Q: What does r2SCAN+rVV10 shifted to the HSE06 gap give for C6H10CdN4O8S2 [P2_1/c]?
A: The long-wavelength refractive index is 1.67, the optical dielectric constant is 2.79, the refractive index n (λ = 589 nm) is 1.69, the double refraction at long wavelengths is 0.164, the birefringence at a wavelength of 589 nm is 0.178 and the constringence is 45.

Task: estimate the r2SCAN shifted to the HSE06 gap result for RbBaAlH6 [F-43m].
Answer: long-wavelength refractive index 1.86, optical dielectric constant 3.46, refractive index n (λ = 589 nm) 1.91, constringence 23, direct absorption onset at α = 1 μm⁻¹ 4.83 eV and calculated absorption edge offset above E_g 0.88 eV

Q: What does r2SCAN shifted to the HSE06 gap give for K2NaZnH5 [I4/mcm]?
A: The long-wavelength refractive index is 1.69, the optical dielectric constant is 2.87, the refractive index n (λ = 589 nm) is 1.74, the double refraction at long wavelengths is 0.015, the birefringence at a wavelength of 589 nm is 0.021 and the constringence is 21.

Task: estimate the r2SCAN+U shifted to the HSE06 gap result for Mn2SiF8 [C2/m].
Answer: long-wavelength refractive index 1.48, optical dielectric constant 2.19, refractive index n (λ = 589 nm) 1.49, double refraction at long wavelengths 0.018, birefringence at a wavelength of 589 nm 0.020 and constringence 95